With r2SCAN+rVV10, we obtain for rhombohedral AgIrS2 (R-3m, #166) a net moment of 0.00 μB/atom.

Calculations on BaSrGeO4 (P212121) with HSE06 yield a calculated band gap of 5.83 eV.

With r²SCAN, we obtain for orthorhombic Cd2Al2O5 (Ima2, #46) a net moment of 0.00 μB/atom.

With G0W0 with spin-orbit coupling, we obtain for hexagonal KZnAs (P63/mmc, #194) a calculated band gap of 1.39 eV.

Calculations on LaYB2O6 (P-1) with PBEsol, at the ground state's structure yield an estimated depth of Ce³⁺'s 5d level below the conduction band of 0.76 eV.

With r²SCAN, we obtain for orthorhombic KSiON (Cmce, #64) a bulk modulus of 53 GPa.

Calculations on tetragonal ThNiRhAl2 (P4/nmm, #129) with LDA yield a calculated band gap of 0.00 eV.

With r²SCAN, we obtain for the (111) surface of Mn3Fe9Si4 (Amm2) a surface energy of 1.77 J/m2.

Calculations on Co2RhPt (Cmcm) with r²SCAN yield a largest atomic moment of 2.21 μB, a magnetisation of 1.25 T, a size of the spin polarisation at Fermi level of 36 % and a lead of parallel spins over the best other order of 86 meV per magnetic atom.

With r²SCAN, we obtain for trigonal Fe2Si (P-3m1, #164) a density of 6.99 g/cm³ and a cohesive energy of 4.85 eV/atom. In experiments on Fe2Si (phase not stated), the density is 7 g/cm³.

Calculations on Sc2TeS2 (Fdd2) with r²SCAN yield an energy of formation of -1.89 eV/atom.

Calculations on rhombohedral AgCuReCl6 (R3, #146) with r2SCAN+rVV10 yield an energy of formation of -0.80 eV/atom.

Calculations on trigonal Ni2GeTe (P3m1, #156) with r²SCAN yield a net moment of 0.00 μB/atom.

With r2SCAN+rVV10, we obtain for monoclinic CsSc5Hf2Te12 (C2/m, #12) an energy of formation of -1.31 eV/atom.

With r2SCAN+rVV10, we obtain for orthorhombic LiNiCuZnSb2 (I212121, #24) a shear modulus of 27 GPa and a Young's modulus of 72 GPa.

With r²SCAN, we obtain for monoclinic Mo3ZnSi5 (C2, #5) a shear modulus of 153 GPa and a Young's modulus of 368 GPa.

With r²SCAN, we obtain for monoclinic KBaSiTe3 (C2/m, #12) a shear modulus of 8 GPa and a Young's modulus of 21 GPa.

Calculations on Sr2AlSbO6 (Fm-3m) with r²SCAN yield a density of 5.94 g/cm³ and a cohesive energy of 5.46 eV/atom.

With r²SCAN, we obtain for orthorhombic CaLaAg3 (Cmcm, #63) an energy of formation of -0.28 eV/atom.

With r2SCAN+rVV10, we obtain for ThCr2Si2-type LaIr2Si2(001) (another cut) a surface energy of 1.72 J/m2.

Calculations on orthorhombic Li4ZnTeO6(011) (Fddd, #70) with r²SCAN yield a surface energy of 0.83 J/m2.

With HSE06, we obtain for CaIn2O4 (Fd-3m) a net moment of 0.00 μB/atom.

With r²SCAN, we obtain for orthorhombic ordered W0.5Mo0.5(001) (Cmmm, #65) a surface energy of 3.27 J/m2.

With r2SCAN+rVV10, we obtain for trigonal GaNb4S9 (P3m1, #156) (remark: the magnetic order is undecided) a net moment of 0.05 μB/atom.

Calculations on rhombohedral Ga4Al12GeAs15 (R3m, #160) with RPBE (remark: −0.68 eV on another face) yield an adsorption energy of N by RPBE of 0.02 eV.

Calculations on monoclinic Ni27MnO28 (C2/m, #12) with r2SCAN+U yield a bulk modulus of 210 GPa.

With r2SCAN+rVV10, we obtain for Na3As (Cmcm) a net moment of 0.00 μB/atom.

With r2SCAN+rVV10, we obtain for hexagonal NaMo3Se3 (P63/m, #176) an energy of formation of -0.74 eV/atom.

With r²SCAN, we obtain for rhombohedral CuMnS2(11-20) (R3m, #160) a work function of 5.48 eV.

Calculations on rhombohedral PdAg2F (R3m, #160) with r²SCAN yield a net moment of 0.00 μB/atom.

Calculations on triclinic Pb2Lu17Ta5O42 (P1, #1) with HSEsol yield an energy of formation of -3.34 eV/atom.

With PBEsol, we obtain for AlB2-type TiB2(11-22) (P6/mmm, #191) a work function of 4.38 eV. Measurements on TiB2 (P6/mmm) find a work function of 4.1 eV (298 K).